First-principles data

Q: What does DFT (PBEsol) give for the Ni_Cu× defect (4-fold site) in Sr₂Cu₃NiAs₄ in P4̄m2, no. 115 (30-atom supercell, elemental reference states)?
A: The energy of formation is -0.28 eV.

Task: estimate the DFT (r2SCAN) result for the Va_Bi× defect in Hf₆PtBi in Pm3̄, no. 200 (32-atom supercell, elemental reference states).
Answer: energy of formation 3.62 eV

Q: What does r2SCAN+SOC give for the Va_N× defect (site 1 of 4) in Y₆ScGaN₈ in P2/m, no. 10 (32-atom supercell, elemental reference states)?
A: The energy of formation is 3.10 eV.

Q: What does DFT (r2SCAN) give for the Ag_Pt× defect in PtPdAgGa in P4mm, no. 99 (32-atom supercell, elemental reference states)?
A: The energy of formation is 0.91 eV.

Task: estimate the DFT (PBEsol) result for the Laᵢ× defect in La₃SeO₃ in R3̄, no. 148 (28-atom supercell, elemental reference states) (remark: doubtful: the cell isn't fully relaxed).
Answer: energy of formation 3.81 eV

Task: estimate the DFT (PBEsol) result for the Va_Ge× defect (site 2 of 3) in SrGe₂ in Pnma, no. 62 (supercell size: 24 atoms, chemical potential limit: Ge-rich) (remark: doubtful).
Answer: energy of formation 1.24 eV

Task: estimate the SevenNet-l3i5 (machine-learned potential) result for the Ni_In× defect in NiAu₂In in P4/mmm, no. 123 (32-atom supercell, elemental reference states).
Answer: energy of formation 1.05 eV

Task: estimate the DFT (r2SCAN) result for a neutral Fe vacancy (4-fold site) in TaV2Fe3 in P4/mmm (24-atom cell, from the pure elements) (remark: doubtful: the cells may be in different spin or electronic states, so their differences needn't come from the stated change).
Answer: energy of formation 0.68 eV

Task: estimate the hybrid DFT (HSE06) result for the Ge_In× defect (site 6 of 6) in ZnIn₆GeN₈ in Pm, no. 6 (32-atom supercell, elemental reference states) (remark: doubtful: it includes the strain energy of another functional's geometry).
Answer: energy of formation 0.11 eV

Task: estimate the hybrid DFT (HSE06) result for the Ag_Li× defect (site 2 of 2) in Li₂AgMnCl₆ in P1, no. 1 (30-atom supercell, elemental reference states) (remark: doubtful: it includes the strain energy of another functional's geometry).
Answer: energy of formation 2.78 eV

Q: What does hybrid DFT (HSE06) give for the Va_Co× defect (next to 10 Co and 2 Pt) in Co₈Pt in I4/mmm, no. 139 (supercell size: 27 atoms, chemical potential limit: Co-rich) (remark: doubtful: it includes the strain energy of another functional's geometry)?
A: The energy of formation is 0.83 eV.

Task: estimate the SevenNet-0 (machine-learned potential) result for the Va_Al× defect in Co₃Ga₂Al in P4/mmm, no. 123 (24-atom supercell, elemental reference states).
Answer: energy of formation 3.24 eV